{"formula": "V3CAs", "sg": "Cmcm, orthorhombic", "xc": "PBEsol", "incompressibility [GPa]": 209}
{"formula": "RaTaO2N", "sg": "P4/mmm", "xc": "r²SCAN+rVV10", "incompressibility [GPa]": 203}
{"formula": "W12Sc11SbO48", "sg": "P2/m, monoclinic", "xc": "r²SCAN+U", "incompressibility [GPa]": 213}
{"formula": "Al3Nb2Hf3", "sg": "P63/mcm, hexagonal", "xc": "r²SCAN", "incompressibility [GPa]": 134}
{"formula": "Gd3N2S", "sg": "P-3m1, trigonal", "xc": "r²SCAN", "incompressibility [GPa]": 131}
{"formula": "Cu2SiTeS2", "sg": "Cmc21, orthorhombic", "xc": "r²SCAN", "incompressibility [GPa]": 74}
{"formula": "Al4Ir5Ta", "sg": "P4/mmm, tetragonal", "xc": "r²SCAN+rVV10", "incompressibility [GPa]": 269}
{"formula": "LiTaTeO6", "sg": "R3", "xc": "r²SCAN+rVV10", "incompressibility [GPa]": 126}
{"formula": "Pt7Li", "sg": "Fm-3m, cubic", "xc": "r²SCAN", "incompressibility [GPa]": 242}
{"formula": "Y2NiGe", "sg": "P21/m", "xc": "r²SCAN", "incompressibility [GPa]": 83}
{"formula": "PtBi24As7S48", "sg": "P1, triclinic", "xc": "r²SCAN+rVV10", "incompressibility [GPa]": 24}
{"formula": "CsCl-type CdCa", "xc": "r²SCAN", "incompressibility [GPa]": 35}
{"formula": "Ir3Ca5O12", "sg": "P-62m, hexagonal", "xc": "r²SCAN", "incompressibility [GPa]": 135}
{"formula": "Zn3Ru", "sg": "I4/mmm, tetragonal", "xc": "r²SCAN", "incompressibility [GPa]": 152}
{"formula": "Hg19As10Br18", "sg": "P-1, triclinic", "xc": "r²SCAN+rVV10", "incompressibility [GPa]": 36}
{"formula": "Al3Cu7La2", "sg": "P2/m, monoclinic", "xc": "r²SCAN", "incompressibility [GPa]": 102}
{"formula": "Ga2SeO6", "sg": "P42/mnm", "xc": "r²SCAN+rVV10", "incompressibility [GPa]": 223}
{"formula": "Sr16Mn7SnMo8O48", "sg": "P-1", "xc": "r²SCAN+U", "incompressibility [GPa]": 137}
{"formula": "FePd8", "sg": "I4/mmm", "xc": "r²SCAN", "incompressibility [GPa]": 186}
{"formula": "HfTaB2", "sg": "Pmmn", "xc": "r²SCAN", "incompressibility [GPa]": 240}
{"formula": "Mg36TcIr17", "sg": "P4/mmm", "xc": "r²SCAN", "incompressibility [GPa]": 82}
{"formula": "Sn2Bi2S5", "sg": "P-3m1, trigonal", "xc": "r²SCAN+rVV10", "incompressibility [GPa]": 41}
{"formula": "GaNaP", "sg": "C2/m, monoclinic", "xc": "r²SCAN+rVV10", "incompressibility [GPa]": 39}
{"formula": "Bi4Se3S3", "sg": "Pmc21", "xc": "r²SCAN+rVV10", "incompressibility [GPa]": 36}